We ran PBEsol on cubic elemental ruthenium (Ru) (Fm3̄m, no. 225) (tensile axis ∥ [100], all other σij = 0) (remark: past the first instability in r2SCAN) and found that its true axial stress σt under 7.5% tensile strain is 25.4 GPa, its true axial stress σt under 10% tensile strain is 32.6 GPa, its true axial stress σt under 12.5% tensile strain is 39.0 GPa, its true axial stress σt under 15% tensile strain is 44.3 GPa, its true axial stress σt under 17.5% tensile strain is 48.2 GPa and its true axial stress σt under 20% tensile strain is 50.6 GPa.

We ran RPBE on an ordered alloy with Sc on 1 of 8 Ga sites in gallium monoarsenide (GaAs) (F4̄3m, no. 216) (F4̄3m Ga₇ScAs₈ cell, zero net charge, [111] tensile loading, transverse and shear stresses relaxed) and found that its true axial stress σt under 15% tensile strain is 7.62 GPa.